Simulation summary

non-crystalline MoO3 bearing 4.1 surface OH per nm² as a stand-in for the native oxide of Mo metal in comparison with non-crystalline HfO2 bearing 6.7 surface OH per nm², initial uptake of MoO2Cl2 after the inhibitor butanethiol (100 Pa; a layer with a one-molecule gap in each cell wherever it stays), p_precursor = 10 Pa by transition-state theory on r²SCAN+rVV10 (no better than guessing on published processes) (remark: this method missed its lab check on sticking probabilities; first steps on ideal surfaces, not a film's selectivity; one patch of a glass that a learned potential made; the limits are for a further step that takes 1 s or no time; this approach missed its lab check on selectivity; uptake on oxidised Mo is rough) => lower bound of log10 of the oxidized-Mo-to-HfO2 uptake-rate ratio at 250 °C -5.6, upper end of the estimated range of log10 of the oxidized Mo to HfO2 uptake rate ratio at 250 °C -1.0